With r2SCAN+rVV10, we obtain for a surface Ru atom (bonded to 3 H and 9 Ru, and to N of the adsorbate; 0.2 Å above the adsorbate-free surface's top heavy atom) beside intact adsorbed (3-aminopropyl)triethoxysilane on H/Ru(0001) (1 ML, fcc hollow) (coverage 0.63 × 10¹⁴ cm⁻²) (remark: at best metastable, as a reacted form is lower) a shortest bond length Ru-H of 1.89 Å, a longest bond length Ru-H of 1.96 Å, a shortest bond length Ru-Ru of 2.71 Å, a longest bond length Ru-Ru of 2.73 Å and a bond length Ru-N (to the adsorbate) of 2.33 Å.